Calculated properties

We ran r2SCAN+rVV10 on r2SCAN geometries on an extra Sn atom in amorphous LaAlO3 (charge +2, Fermi level at mid-gap, mean over cells' lowest sites) (remark: not checked against measurements; a learned potential made the glass) and found that its solution energy relative to bulk Sn is 0.50 eV and its solution energy relative to a free Sn atom is -2.88 eV.

We ran TASK on r2SCAN geometries on InSb (F-43m) with Si replacing 6.25% of the Sb atoms (9.0×10²⁰ cm⁻³) (neutral dopants in a periodic supercell, lattice constants fixed at the undoped r2SCAN+rVV10 values, without SOC) (remark: not checked against measurements) and found that its E_VBM − E_F is 0.318 eV and its E_CBM − E_F is 0.740 eV.

When an O atom (of a hydroxyl; neighbours Ga at 1.88 Å (which has 4 O), In at 2.12 Å (6 O); H at 0.994 Å; 0.99 Å from the defect) at interstitial H (charge +1; as a hydroxyl; nearest metals Ga at 2.5 Å, In at 2.7 Å, In at 2.7 Å, Ga at 2.8 Å and In at 3.1 Å) in amorphous In-Ga mixed oxide with a molar In-to-Ga ratio of 1:1 is calculated with r2SCAN (remark: such values missed their lab check; a learned potential made the glass), the C_Q(¹⁷O) is 5.92 MHz and the electric-field-gradient (EFG) asymmetry η is 0.76.

When gaseous NiCl2(thf) (name: dichloro(tetrahydrofuran)nickel) is calculated with G0W0@ωB97X-D3(BJ)//ωB97X-D3(BJ) (remark: not checked against measurements), the binding energy of occupied level 31, counted from the highest, with levels of like energy grouped is 16.1 eV, the binding energy of occupied level 32, counted from the highest, with levels of like energy grouped is 18.1 eV, the binding energy of occupied level 33, counted from the highest, with levels of like energy grouped is 18.1 eV, the binding energy of occupied level 34, counted from the highest, with levels of like energy grouped is 18.3 eV, the binding energy of occupied level 35, counted from the highest, with levels of like energy grouped is 20.8 eV and the binding energy of occupied level 36, counted from the highest, with levels of like energy grouped is 20.8 eV.

When the antipolar Pbca phase of ZrO₂ with La substituted on 12.5% of the cation sites and 3.12% of the O sites vacant for charge compensation (in-plane lattice fixed to the polar phase's (001) plane at +2% biaxial strain, most stable orientation of this phase, one Zr₂₈La₄O₆₂ special quasirandom structure) is calculated with r2SCAN+rVV10 (remark: not checked against measurements), the minimum pseudocubic lattice parameter is 5.066 Å, the intermediate pseudocubic lattice parameter is 5.243 Å and the longest pseudocubic lattice constant is 5.380 Å.

When a self-supporting film (orientation (0001), thickness 0.72 nm) of TaN (space group No. 187) (5-atomic-layer slab, Ta termination on both surfaces, ordered H overlayer adsorbed on the upper one at a coverage of 6.7 atoms/nm²) is calculated with r2SCAN (remark: magnetic here, unlike the bulk, perhaps spuriously; not relaxed again in its lowest spin state), the H height above the topmost atom of the film is 1.00 Å and the closest contact distance from adsorbed hydrogen to any tantalum atom is 1.98 Å.

We ran optB88-vdW//rev-vdW-DF2 on the reaction Ti(CH3)2Cp2* → Ti(cyclo[CCHCHCHCH])(CH3)2(Cp)* + H* on Si-terminated C54-TiSi2(111) precovered with 2.8 (Cp) per nm² (1.82 nm² cell) (remark: the same calculation in rev-vdW-DF2 missed its lab check on clean surfaces' barriers; the surface itself rearranges) and found that its barrier height from the adsorbed reactant to the transition state is 1.61 eV, its E_TS relative to the gas-phase reactant is 0.66 eV and its difference in gas-referenced transition-state energy between the covered and clean surfaces (covered − clean) is 0.32 eV.

We ran harmonic transition-state theory on r2SCAN+rVV10//rev-vdW-DF2 on CH₃CH₂OH(ads) → CH₃CH₂O(ads) + H(ads) on Ru(0001) with 1.3 nm⁻² of preadsorbed 1,5-cyclooctadiene (1.59 nm² cell, cod: 1,5-cyclooctadiene) (remark: the same calculation in rev-vdW-DF2 missed its lab check on clean surfaces' barriers) and found that its log10 of the forward rate constant in s⁻¹ at 200 °C is 8.2, its log10 of the forward rate constant in s⁻¹ at 300 °C is 8.9, its log10 of the forward rate constant in s⁻¹ at 400 °C is 9.5 and its log10 of the reverse rate coefficient in s⁻¹ per surface site at 300 °C, for unit coverages of the reacting species is 1.4.

When gaseous W(CO)5(py) (name: pentacarbonyl(pyridine)tungsten) is calculated with binary-encounter-Bethe (BEB) theory on Hartree-Fock orbitals with an ωB97M-V threshold (remark: not checked against measurements; its ionization threshold is unsure), the 50 eV total electron ionisation (EI) cross-section is 27.1 Å², the 70 eV total electron ionisation (EI) cross-section is 29.5 Å², the 100 eV total electron ionisation (EI) cross-section is 29.6 Å², the 200 eV total electron ionisation (EI) cross-section is 24.5 Å², the 500 eV total electron ionisation (EI) cross-section is 14.9 Å² and the 1000 eV total electron ionisation (EI) cross-section is 9.20 Å².

When Ta_W at the (112)[11̄0] symmetric tilt grain boundary in C11b WSi₂ (most stable site, solute coverage of 1 atom per 0.82 nm²) is calculated with r2SCAN, the closest Ta-Si separation at the solute atom is 2.60 Å, the closest Ta-W separation at the solute atom is 3.39 Å and the site volume of the Ta solute from Voronoi tessellation is 15.9 Å³.

We ran r2SCAN+rVV10 on t-Hf₀.₅Zr₀.₅O₂:Eu (P42/nmc) with 12.5% Eu on the cation sublattice and 3.12% charge-compensating V_O on the O sublattice (no applied stress, one SQS realization with cell contents Hf₁₄Zr₁₄Eu₄O₆₂) (remark: this method missed its lab check; the tetragonal cell is distorted, and is tetragonal only on average; nearer to cubic than to tetragonal) and found that its relative energy with respect to the ferroelectric Pca2_1 phase is -26.7 meV per formula unit.

When Si on Hf's site next to W on Hf's site in HfZrO4 (space group Pc) (polar orthorhombic phase, Hf and Zr in alternate (001) planes, charge +2, atom: Si with 4 O at 1.65 to 1.69 Å, part of the defect) is calculated with PBEsol ΔSCF on r2SCAN geometries (remark: such values missed their lab check; the frozen core may make Si's shifts 10 to 20% too large), the ΔE_B(Si 2p) relative to Si_Hf (q = 0) is 0.03 eV.

When Co_Al in YAG (Y₃Al₅O₁₂) (Wyckoff site 16a, coordination number 6 with O ligands, mean distance 1.92 Å, optimal growth conditions for this dopant, elemental-referenced chemical potentials -1.77 eV (Co) and -6.84 eV (Al)) is calculated with r2SCAN with HSE06 band edges (remark: not checked against measurements), the formation energy at the VBM for charge state +1 is -1.34 eV, the formation energy at the VBM for charge state -1 is 3.99 eV, the formation energy at the VBM for charge state -2 is 10.13 eV and the defect formation energy with E_F halfway between the VBM and CBM is 0.40 eV.

When a Zn atom (neighbours O at 1.95, 1.98 and 2.03 Å; H at 1.63 Å; nearest metal Zn at 3.07 Å; 1.63 Å from the defect) at an O vacancy holding one H (charge -1; as H on metal; the missing O was bonded to 1 Ga and 3 Zn; nearest metals Zn at 1.8 Å, Zn at 1.9 Å, Ga at 2.3 Å, Zn at 2.4 Å and Zn at 3.3 Å) in amorphous Ga-Zn mixed oxide with a molar Ga-to-Zn ratio of 1:2 is calculated with r2SCAN ΔSCF (remark: not checked against measurements; a learned potential made the glass; metals trap two of the electrons, and in HSE06 such forms are almost never as stable as charge +1; includes a lasting rearrangement of the glass; without the cell's charged background, about 0.2 eV higher per unit of positive charge), the Zn 2p chemical shift in binding energy, referenced to the average of all Zn sites in the defect-free film is -0.11 eV.

When the band of the rock of CH3 bonded to Si (the 3rd highest in wavenumber of 3 such; one mode per cell) at the reacting site after the step N-H* + SiMe3(NMe2) → N-SiMe3* + HNMe2 on GaN(10-10), with one NH2 on each top Ga and one H on each top N (1.0 nm² cell) is calculated with PBEsol (remark: another conformer than in r2SCAN+rVV10; the product may have lower forms), the harmonic frequency is 641 cm⁻¹.

When N_O–Y_Hf in monoclinic HfO₂ (charge +3, spin 1/2, on the O site with 3 Hf at a mean 2.08 Å, about C1 symmetry, nucleus: Hf with 7 O at 2.03 to 2.49 Å, 3.41 Å from the atom with the most spin) is calculated with PBEsol on HSE06 geometries, the integrated spin magnetization in the atom's Voronoi volume is 0.009 electrons.

When BP (F-43m) with Si on 1.56% of the P sites (6.7×10²⁰ cm⁻³) (periodic array of neutral dopants, at the undoped r2SCAN lattice, no spin-orbit coupling) is calculated with LAK on r2SCAN geometries (remark: not checked against measurements), the hole–dopant scattering potential (rms matrix element × cell volume) for states 0.60 Å⁻¹ apart and 0.33 eV from the band edge is 30 eV Å³.

We ran r2SCAN+rVV10 on the band of the bend of CH bonded to two C and Hf (mixed with the C-C stretch of CH bonded to two C and Hf; the 4th highest in wavenumber of 6 such; 2 modes per cell) at the reacting site before the step O-Hf(C5H5)(NMe2)(OH)* + H2O → O-Hf(C5H5)(OH)2* + HNMe2 (earlier: HfCp(NMe2)3 binds at O-H and loses NMe2 as HNMe2, then H2O replaces the grafted group's NMe2 with OH, releasing HNMe2) on OH-terminated α-cristobalite SiO₂(101) with 4.9 single Si-OH groups per nm² (A_cell = 1.6 nm²) and found that its portion of the band attributable to the stated motion is 54 %.

When a surface N atom (bonded to 2 Si, and to C of the adsorbate; 0.2 Å below the adsorbate-free surface's top heavy atom) beside reacted HCOOH (split into OH (on Si) and CHO (on N and Si)) on clean β-Si₃N₄(0001) surface (θ = 0.67 nm⁻²) is calculated with r2SCAN on r2SCAN+rVV10 geometries (remark: the surface is metastable, as it has a lower form; other products may be lower; less sure, as electrons probably drifted into a level that the hole pulls down), the Bader charge of N with the core hole (hole charge included) is -1.49 e.

When polar orthorhombic ZrO₂ (space group Pca2_1) with 3.12% of the cations replaced by Zn and 3.12% by W (no applied stress, one SQS realization with cell contents Zr₃₀ZnWO₆₄) is calculated with HSE06 on r2SCAN+rVV10 geometries (remark: not checked against measurements), the calculated band gap E_g (counting any defect levels) is 3.91 eV.

When gaseous ReOF4 (name: tetrafluorooxorhenium) is calculated with binary-encounter-Bethe (BEB) theory on G0W0 levels//ωB97X-D3(BJ) (remark: not checked against measurements), the ⟨σ_ion v⟩ for Maxwellian electrons at kT_e = 2 eV is 3.9e-17 m³/s, the ⟨σ_ion v⟩ for Maxwellian electrons at kT_e = 3 eV is 5.4e-16 m³/s, the ⟨σ_ion v⟩ for Maxwellian electrons at kT_e = 5 eV is 5.7e-15 m³/s and the ⟨σ_ion v⟩ for Maxwellian electrons at kT_e = 10 eV is 4.4e-14 m³/s.

We ran r2SCAN on cleavage through a sheet of Cd on Al sites in the (10-10) plane of AlN (space group P63mc) (wurtzite structure, 1.62 Cd per nm² or 1 per 4 primitive cells of the plane, neutral cell, cut between atomic planes 1.79 Å apart, with Al and N outermost on both sides) and found that its cohesive stress at a rigid separation of 0.25 Å is 35.5 GPa, its cohesive stress at a rigid separation of 0.45 Å is 41.2 GPa, its cohesive stress at a rigid separation of 0.65 Å is 38.9 GPa, its cohesive stress at a rigid separation of 0.9 Å is 32.0 GPa, its cohesive stress at a rigid separation of 1.4 Å is 17.7 GPa and its cohesive stress at a rigid separation of 2.2 Å is 5.63 GPa.

We ran r2SCAN+rVV10 on polar orthorhombic HfO₂ (space group Pca2_1) with 3.12% of the cations replaced by La and 3.12% by P (unstressed, one Hf₃₀LaPO₆₄ special quasi-random structure, single-domain, long axis labelled 1, positive 3 along the polarization relative to the fluorite parent phase) (remark: not checked against measurements) and found that its elastic tensor component C11 is 351 GPa, its elastic tensor component C22 is 371 GPa, its elastic tensor component C33 is 370 GPa, its elastic tensor component C23 is 137 GPa, its elastic tensor component C13 is 116 GPa and its elastic tensor component C12 is 137 GPa.

When a single B adatom on bare TiN(111), ending in Ti is calculated with rev-vdW-DF2 (remark: the same calculation in r2SCAN+rVV10 missed its lab check on barriers; the program warned about an electronic state), the lowest-barrier direction's hop activation energy is 0.791 eV.